DFT results

We ran r2SCAN on GB diffusion of F in the Σ5 (210)[001] symmetric tilt GB of fcc Al (remark: this method missed its lab check) and found that its segregation energy referenced to the solute's lowest-energy site in bulk Al (negative values favor segregation) is -0.78 eV.